First-principles data

InGaZnO₄ (amorphous, low density, 5.24 g/cm³), O atom (bonded to 2 Ga and 1 Zn; to 1 In, 2 Ga and 1 Zn without the defect; 2.51 Å from the defect) at an O vacancy with one H 2.5 Å away (charge -1; as H on metal; the missing O was bonded to 1 In and 2 Zn; the metals nearest to the vacant site are Zn at 1.2 Å, In at 1.9 Å, Zn at 2.8 Å, Ga at 3.1 Å and Ga at 3.4 Å) by HSE06 on r²SCAN geometries (remark: such values missed their lab check; a learned potential made the glass; metals trap two of the electrons, and in HSE06 such forms are almost never as stable as charge +1) => quadrupole coupling C_Q of ¹⁷O 4.10 MHz
amorphous indium gallium zinc oxide with an atomic ratio of In:Ga:Zn = 4:1:1, O atom (bonded to 3 In; to 3 In and 1 Ga without the defect; 2.87 Å from the defect) at an O vacancy with one H 4.2 Å away (charge -1; as H on metal; the missing O was bonded to 1 In and 2 Ga; the metals nearest to the vacant site are Zn at 1.7 Å, In at 1.8 Å, In at 2.3 Å, In at 2.4 Å and Ga at 3.5 Å) by HSE06 on r²SCAN geometries (remark: such values missed their lab check; a learned potential made the glass; metals trap two of the electrons, and in HSE06 such forms are almost never as stable as charge +1; the sign means little, as η is near 1) => quadrupole coupling C_Q of ¹⁷O 3.35 MHz